## NiPS4 (space group C2/m), sheet, 2 layers
LDA results
net magnetization: 0.0 Bohr magnetons per atom

## LiMnAs (space group P4/nmm), (100) surface, 5.7 Å film
GGA-PBEsol results
remark: not the ground state
net magnetization: 0.9 Bohr magnetons per atom

## D019 Fe3Ga (space group P6_3/mmc), (0001) face, 6.2-Å-thick slab
PW91 results
net magnetization: 1.8 Bohr magnetons per atom

## Mn-Fe compound MnFe6 (space group C2/m), (001) face, 16.9-Å-thick slab
GGA-PBE results
remark: doubtful
net magnetization: 1.1 Bohr magnetons per atom

## Fe, thin film exposing the (111) face, approximately 12 Å thick, with Mo on the outermost Fe sites
GGA-PBEsol results
remark: doubtful
net magnetization: 1.7 Bohr magnetons per atom

## CrTe (chromium telluride), thin film exposing the (10-10) face, approximately 10 Å thick, with Se on the outermost Te sites
LDA (VWN) results
net magnetization: 1.8 Bohr magnetons per atom

## Na2CeYSe4 (sodium cerium yttrium selenide) (space group C2/m)
r²SCAN results
net magnetization: 0.1 Bohr magnetons per atom

## Pb2Bi2Fe2ZrTiO12 (space group C2)
r²SCAN results
remark: not the ground state
net magnetization: 0.5 Bohr magnetons per atom